SiO2 on Si(110) (model 2), Si atom (bonded to 1 O at 1.67 Å and 3 Si at 2.34 to 2.43 Å; 3.1 Å into the Si from the interface) in a stack by PBEsol ΔSCF on HSE06 geometries (remark: atoms' shifts narrowly missed their lab check; one small model of the interface; the frozen core made Si's shifts 12% too large in test molecules) → Si 2p chemical shift from the average binding energy in the bulk-like region of the elemental Si 0.90 eV, Si 2p binding-energy shift in the initial-state approximation, referenced to the mean line inside the silicon 0.65 eV, ΔBE(Si 2p) from final-state screening (vs. silicon interior average) 0.25 eV